Computed values

ditantalum boride (Ta2B) (I4/m) was studied in DFT-r2SCAN, where its formation energy per atom equals -0.6 eV per atom. Within DFT-r2SCAN, caesium metaphosphate (CsPO3) (P-421c) is found to have a shear modulus of 10 GPa and a Young's modulus (Y) of 25 GPa. a (100)-oriented ordered Sn0.875Ge0.125O2 surface (Immm) was studied in DFT-r2SCAN, where its ionization potential equals 7.8 eV. alpha-lead tin tetrafluoride was studied in r2SCAN+rVV10, where its incompressibility equals 38 GPa. Within DFT-r2SCAN, B3 La1 O9 Ra3 (R-3) (temperature: 300) is found to have a r2SCAN BTE lattice thermal conductivity along c at 300 K of 1.02 W/mK. a (110)-oriented Ag12 Al4 Ge16 Mg13 surface (I-43m) was studied in DFT-PBEsol, where its surface energy σ equals 0.7 J/m2. Al1 Mg1 N8 Zr6 (P3m1) was studied in DFT-PBEsol, where its incompressibility equals 229 GPa. Co1 Li1 O4 Si1 (C2) was studied in r2SCAN+U, where its V/N equals 12 Å³ per atom. Be2SiC2 (P-4m2) was studied in r2SCAN+rVV10, where its volumetric mass density equals 2.88 g cm⁻³ and its cohesive energy per atom equals 5.67 eV per atom. Within DFT-r2SCAN, the (11-1) surface of CdZnGe2AsP3 (P1) is found to have a surface energy σ of 0.8 J/m2. TiGe7O16 (P2) was studied in Boltzmann equation in the hybrid HSE06, where its wave-like tunneling fraction of κL at 300 K from the Boltzmann transport equation with HSE06 equals 4.07 %, its κL,max/κL,min at 300 K (HSE06, BTE) equals 1.30, its smallest principal value of the lattice thermal conductivity tensor at 300 K (HSE06) equals 16.3 W/mK, its average phonon broadening relative to mode frequency at 300 K from the BTE with the HSE06 hybrid functional equals 1.06 % and its HSE06-BTE ⟨κl⟩ at 300 K equals 18.64 W/mK. a (21-30)-oriented Co6 Mg1 Si6 surface (P6/mmm) (ISPIN = 1) was studied in DFT-r2SCAN, where its surface energy σ equals 2.2 J/m2. The (11-2) surface of RhSnSbO6 (Pc) was studied in DFT-r2SCAN (remark: may be polar), where its surface energy σ equals 1.5 J/m2. Ag3 Cs1 S2 (P-3m1) (temperature: 900, bands: hse06, carriers: holes, doping: 19) was studied in strained cells' levels (r2SCAN, without spin-orbit coupling), where its hole deformation potential Ξh equals 1.2 eV. Within r2SCAN+rVV10, NaBiTe2 (Fd-3m) is found to have a volumetric mass density of 6.30 g cm⁻³, an energy relative to competing phases of -58 meV/atom and a cohesive energy per atom of 2.81 eV per atom. ordered ZnHf0.5Zr0.5N2 (Pmc21) was studied in DFT-r2SCAN, where its shear modulus equals 48.1 GPa and its Young's modulus (Y) equals 130 GPa. Within r2SCAN+rVV10, CsAg4InSnAs4Se12 (I-4) is found to have a net magnetic moment μ of 0.0 μB/atom. a (010)-oriented K2 Mg1 S2 surface (Ibam) was studied in DFT-r2SCAN, where its ionization potential equals 4.0 eV. Within TASK, Al6 Ga1 Sb7 (P63) is found to have a calculated electronic band gap of 1.9 eV. Within DFT-r2SCAN, Mg4 N12 P6 S1 (I-43m) is found to have a fully quasi-harmonic mean linear thermal expansivity at T = 300 K computed with r2SCAN of 2.7 ppm/°C, a r²SCAN fraction of the positive part of CTE(300 K) compensated by modes with γi < 0 of 11 % and a r2SCAN thermoelastic relaxation strength Δ at 300 K of 1.53 parts per thousand. Within DFT-r2SCAN, Bi1 Na2 Sb1 Se4 (P21/m) is found to have an ε∞ of 9.59, a min ω_opt(Γ) of 37 cm^-1, a max. Gamma-point phonon frequency (incl. LO/TO splitting) of 205 cm^-1 and an average frequency of the IR-active modes of 51 cm^-1. Within DFT-HSE06, La1 Li1 O6 Pt2 (Pmn21) (wavelength: 193) is found to have a HSE06 refractive index at 193 nm of 1.75 and a birefringence Δn (λ = 193 nm, HSE06 bands) of 0.143. Within PBEsol, at 300 K with vibrations, Ga12 Pt1 Tb4 (Im-3m) is found to have a V(300 K) from PBEsol including phonons of 18.39 Å³ per atom. alpha-copper(I) gallium oxide (temperature: 600, bands: hse06, doping: 21) was studied in Boltzmann transport with scattering in proportion to the density of states (r2SCAN's bands fitted to HSE06's, with spin-orbit coupling), where its Seebeck coefficient α with DOS-proportional scattering at a p-type doping level of 10²¹ cm⁻³ and 600 K equals 251 μV K⁻¹. Cs1 O6 Sb1 Sc2 (R-3) was studied in DFT-r2SCAN, where its electronic dielectric permittivity εel (r2SCAN meta-GGA) equals 3.00. Within DFT-HSE06, CaLa(O2)2F (Cm) (remark: with a line 68% as strong at 931 cm⁻¹) is found to have a frequency of the highest-intensity Raman-active mode at the HSE06 level of 998 cm^-1. Within DFT-r2SCAN, Ba4 Ga12 Ge4 P6 Zn1 (I-43m) is found to have a net magnetic moment μ of 0.0 μB/atom. orthorhombic iron diselenide was studied in DFT-r2SCAN, where its volumetric mass density equals 7.19 g cm⁻³ and its cohesive energy per atom equals 3.54 eV per atom. As measured, it has a density of 7.134 g/cm³ (300 K). Ca2 Ir1 La1 Sr1 (P4/mmm) was studied in DFT-r2SCAN, where its mean interband contribution to Im ε between 800 and 2500 nm equals 31.0, its volume-normalized absorption cross-section of a small spherical particle in water, averaged over λ = 700–1350 nm equals 7.2 μm² per μm³ and its volume-normalized absorption cross-section of a small spherical particle in water, averaged over λ = 400–700 nm equals 34.4 μm² per μm³. Within r2SCAN with independent particles and HSE06's gap, at 589 nm, O3 Pd1 Sr2 (Immm) is found to have a birefringence Δn at 589 nm for a photon energy below the direct gap of 0.227 and a sub-direct-gap refractive index n(589 nm) of 2.23. Within DFT-r2SCAN, Ba1 Mg1 O6 Te2 (R-3) is found to have an incompressibility of 61 GPa. Within r2SCAN+rVV10, La3Th2As5 (I4/mmm) is found to have a net magnetic moment μ of 0.0 μB/atom.